Simulation summary

diamond cubic Si in Fd-3m, Te on Si's site next to a vacancy of Si, net spin 1 μB at charge +1 and 2 μB at charge 0; r²SCAN (remark: the spin is unsure; the carrier changes its orbital on the way; such barriers missed their lab check, and real ones can be far lower); activation barrier for capture of an electron at charge +1, Marcus model: 0.18 eV; Marcus-theory energy barrier to hole capture, initial charge 0: 0.02 eV
amorphous InGaZnO<sub>4</sub>, Zn atom (bonded to 4 O at 1.96 to 2.06 Å), undefected host, quenched structure no. 6; LAK on r2SCAN geometries (remark: such values missed their lab check; a learned potential made the glass); ⁶⁷Zn quadrupolar coupling constant C_Q: -14.9 MHz
Al at the Σ27 (115)[1-10] symmetric tilt grain boundary in fcc Cu, 1.0 solutes per nm² of boundary; RPBE (remark: the same calculation in r2SCAN missed its lab check; may depend on the cell's size); min. E<sub>seg</sub>, E(most stable segregation site) − E(most stable site in bulk Cu): -0.06 eV
an O vacancy in a stack of monoclinic HfO2(001) between TiN(111) electrodes, 2.1 Å from the electrode's outer plane at interface 1, at a site bonded to 2 Hf + 1 Ti, 6.3×10¹³ per cm²; HSE (remark: one site in one model; only its sign was checked against measurements); shift in electron barrier height (positive if the EWF increases): -0.04 eV
LuPdGa in Pnma, orthorhombic, r²SCAN meta-GGA geometry, axes labelled c, a, b from longest to shortest; r2SCAN + Boltzmann transport with a constant mean free path (remark: this method missed its lab check; may not be converged; the bands' parts of the mean Hall coefficient nearly cancel, so unequal scattering could change even its sign; so anisotropic that a polycrystal's value can lie far from the mean); n<sub>H</sub>(295 K) from the magnitude of the mean Hall coefficient: 56.1 ×10²² cm⁻³; μ<sub>Hall</sub>/ℓ (T = 295 K, MFP ℓ in nm): 0.0807 cm²/(V s)
Rh<sub>3</sub>Ga<sub>5</sub> in P-1, triclinic, relaxed using the r2SCAN functional, a the shortest axis and c the longest; PBEsol + Boltzmann transport with a constant relaxation time (remark: the same calculation in r2SCAN missed its lab check on Hall coefficients for a constant mean free path; a component's sign depends on the scattering that is assumed); low-field ordinary Hall constant at 295 K, averaged over field directions (positive if hole-like): 22.4 ×10⁻¹⁰ m³/C
a-InGaZnO (In:Ga:Zn = 1:3:6), In atom (with a share of the trapped electrons; neighbours O at 2.23, 2.26, 2.33 and 2.43 Å; nearest metal Zn at 2.97 Å; 3.5 Å from the defect) at interstitial H (charge -1; as a hydroxyl; nearest metals Zn at 2.5 Å, Zn at 2.6 Å, In at 2.7 Å, Ga at 3.0 Å and Zn at 3.0 Å); r²SCAN (remark: such values missed their lab check, which had only other elements; a learned potential made the glass; it may ionize in a larger cell; metals trap two of the electrons, and in HSE06 such forms are almost never as stable as charge +1; includes a lasting rearrangement of the glass); C_Q (e²qQ/h) of ¹¹⁵In: -240 MHz; η<sub>Q</sub>: 0.51
surface reaction SiCl<sub>2</sub>N(CH<sub>3</sub>)<sub>2</sub>(a) → N(CH<sub>3</sub>)<sub>2</sub>(a) + SiCl<sub>2</sub>(a) over Ni-terminated Ni<sub>2</sub>Si(100) (δ phase, axes b < a < c); optB88-vdW//rev-vdW-DF2 (remark: the same calculation in rev-vdW-DF2 missed its lab check); activation energy (E<sub>a</sub>) relative to the adsorbed reactant state: 1.30 eV
Al<sub>3</sub>Sc in Pm-3m, cubic, Cr replacing Al (CrAl), rich limits from the elemental reference phases or the onset of spontaneous vacancy formation, neglecting secondary compound phases; optB86b-vdW on r2SCAN geometries (remark: not checked against measurements); solution energy of Cr under Al-rich conditions, relative to bulk Cr: 1.13 eV; solution energy of Cr under Sc-rich conditions, relative to bulk Cr: 0.49 eV
Ca-doped m-Hf<sub>0.5</sub>Zr<sub>0.5</sub>O<sub>2</sub> (P21/c), 6.25 cat% Ca, with 3.12% compensating O vacancies, on a (001) polar-phase template at 0% epitaxial strain, in its own energetically favored orientation, one Hf<sub>15</sub>Zr<sub>15</sub>Ca<sub>2</sub>O<sub>62</sub> quasirandom configuration; GGA-PBEsol (remark: not checked against measurements); mean static dielectric constant at fixed strain: 18.9; static relative permittivity perpendicular to the film plane, strain held fixed, long axis along the normal and twofold axis lying in the plane: 16.1; average ion-clamped dielectric constant ε<sub>∞</sub>: 5.00; minimum principal value of the static relative permittivity tensor at fixed strain: 15.8; intermediate principal value of the clamped static dielectric tensor: 20.3; maximum principal value of the clamped static dielectric tensor (constant strain): 20.5
polar orthorhombic (Pca21) HfO2 with Er on 18.8% of the cation sites and compensating vacancies on 4.69% of the O sites, stress-free, one quasi-random Hf26Er6O61 cell; r2SCAN+rVV10 (remark: not checked against measurements; the polar phase is strongly distorted; 4f levels left out); computed E<sub>g</sub> (counting any defect levels): 4.40 eV
epitaxial Rh film lattice-matched in plane to bare cubic TaN(100), 3 ML; r2SCAN+rVV10 (remark: includes a change of the substrate itself; a form with a torn or sheared substrate is lower; a soft, vacancy-free slab, unlike the real crystal; the slab's layers can slide, which moves energies by 0.2 eV); electron work function: 4.38 eV; minimum first-layer–substrate N distance: 2.08 Å; QTAIM (Bader) charge per atom of the first layer: -0.31 e; magnitude of the Hirshfeld spin moment per top-layer atom: 0.71 Bohr magnetons; top-layer d-band center, ε<sub>d</sub> − E<sub>F</sub>: -1.94 eV
gas-phase reaction MoOF4 + C6H5OH → Mo(OC6H5)(OH)F4, second reactant: a molecular model of a phenolic hydroxyl; surface modeled: an oxidised carbon mask, or a resist; ωB97X-D3(BJ); entropy of reaction at 298 K and 1 bar: -164.2 J/(mol K); ΔZPVE from reactants to products: 2.5 kJ mol⁻¹
rocksalt-structured Al<sub>0.75</sub>Sc<sub>0.25</sub>N with substitutional Hf (12.5% of cation sites) and charge-compensating cation vacancies (4.17% of cation sites), no applied stress, one SQS realization with cell contents Al<sub>28</sub>Sc<sub>12</sub>Hf<sub>6</sub>N<sub>48</sub>; GGA-PBEsol (remark: the same calculation in r2SCAN+rVV10 missed its lab check); E − E<sub>wz</sub>: -10.9 meV per formula unit
non-crystalline Si<sub>3</sub>N<sub>4</sub> with 4.3 surface NH<sub>2</sub> and 4.3 surface NH per square nanometer, reaction N-H* + HfCp(NMe2)3 → N-Hf(C5H5)(NMe2)2* + HNMe2 (HfCp(NMe2)3 = (cyclopentadienyl)tris(dimethylamido)hafnium) at a full inhibitor layer of acetylacetone (enol) (bound by Hacac + NH2* → C5H7O2* + NH3; 3.4 per nm²), less one molecule per cell,, lateral cell area 1.16 nm², under 10 Pa of gas; transition-state theory on ωB97M-V//r2SCAN+rVV10 (remark: not checked against measurements; from a constrained structure, not a true saddle; its edge-sharing tetrahedra may be unusually reactive; one patch of a glass that a learned potential made; the slab has a lower form; with estimated vibrations); activation energy of the reaction from the adsorbed state, from the local Arrhenius slope at 250 °C: 2.01 eV; log10[k(250 °C)/s⁻¹] for the adsorbed precursor state reacting: -8.3; decadic logarithm of the reaction probability per incident molecule at 250 °C: -18.4
a-SiO<sub>2</sub> in the dried state (surface concentration of free OH: 1.4/nm²) with Si sites that are strained and exposed, reaction HfCp(NMe2)3 → Hf(C5H5)(NMe2)2* + NMe2* (opening one of the surface's Si-O bonds; HfCp(NMe2)3 = (cyclopentadienyl)tris(dimethylamido)hafnium), lateral cell area 1.45 nm², under 10 Pa of gas; transition-state theory on optB88-vdW//r2SCAN+rVV10 (remark: r2SCAN+rVV10 missed its lab check on sticking probabilities; a lower path may exist; an unconfirmed saddle; one patch of a glass that a learned potential made; the slab has a lower form; with estimated vibrations); log10(k<sub>rev</sub>/s⁻¹) at 250 °C: -1.6; decadic logarithm of the reaction probability per incident molecule at 250 °C: 0.0